Simulation summary

Nb2RhSn3Ti3 (P63/mcm); DFT (r2SCAN); formation energy per atom -0.4 eV/atom
Ca2ZnWO6 (I4/m); hybrid DFT (HSE06); formation energy per atom -2.5 eV/atom
Br2O2TlY (P21/m); vdW-DF3-opt2; formation energy per atom -1.8 eV/atom
Ba3Li4N6Ti2 (P21/c); r²SCANh; formation energy per atom -1.1 eV/atom
half-Heusler TiNiPb (F-43m); DFT (r2SCAN); formation energy per atom -0.3 eV/atom
Ba2O5Tl2 (Pnma); DFT (r2SCAN); formation energy per atom -1.8 eV/atom
Cs3F5O5V2 (P-1); DFT (r2SCAN); formation energy per atom -2.7 eV/atom
CrCsMo2O8 (P-3m1); DFT (r2SCAN); formation energy per atom -2.3 eV/atom
MgBe2N2 (P-3m1); DFT-PBE; formation energy per atom -1.0 eV/atom
Cl6Cs2GdRb (P21/c); r²SCAN+rVV10; formation energy per atom -2.5 eV/atom
Rb3Sb7 (P63); DFT (r2SCAN); formation energy per atom -0.4 eV/atom
La3CrAs5 (P63/mcm); DFT (r2SCAN); formation energy per atom -1.2 eV/atom
TlAsF6 (R-3); DFT (r2SCAN); formation energy per atom -2.3 eV/atom
BrFeO3Sr2 (P4/nmm); DFT (r2SCAN); formation energy per atom -2.5 eV/atom
Ba2FeO5Ra (I4/mcm); DFT (r2SCAN); formation energy per atom -2.5 eV/atom
CsLiCl2 (I-4m2); r²SCAN+rVV10; formation energy per atom -2.2 eV/atom
CaYAsTe (P21/m); DFT-PBE; formation energy per atom -1.5 eV/atom
Cr2Te3 (Ia-3); DFT (r2SCAN); formation energy per atom -0.4 eV/atom
KAuTe (Cmme); DFT (r2SCAN); formation energy per atom -0.7 eV/atom
Ru2TiZn (Fm-3m); DFT-PBEsol; formation energy per atom -0.3 eV/atom
EuPb3Se4 (Cmmm); r²SCAN+rVV10; formation energy per atom -1.1 eV/atom
BaGeMn2Te (I4mm); r²SCAN+rVV10; formation energy per atom -0.7 eV/atom
KNiO2 (P3121); r²SCAN+U; formation energy per atom -1.1 eV/atom
NaCo3Se6 (P-31m); DFT (r2SCAN); formation energy per atom -0.5 eV/atom
CdHgO2 (R-3m); DFT (r2SCAN); formation energy per atom -0.9 eV/atom
C7Ca3Lu2 (I4/mmm); DFT (r2SCAN); formation energy per atom -0.2 eV/atom
KNaO3Ti (C2/c); hybrid DFT (HSE06); formation energy per atom -2.5 eV/atom
CrFe2O4 (Imma); r²SCAN+U; formation energy per atom -1.9 eV/atom
Hf5Pd3 (P63/mcm); DFT (r2SCAN); formation energy per atom -0.4 eV/atom
AgAlF6Tl2 (Fm-3m); DFT (r2SCAN); formation energy per atom -2.6 eV/atom
NW (Fm-3m); DFT (r2SCAN); formation energy per atom 0.3 eV/atom [lab value: NW (δ, WC-type, P-6m2): formation enthalpy -24.5 kJ/mol (298 K)]
NaNbSe2 (P-6m2); DFT (r2SCAN); formation energy per atom -1.2 eV/atom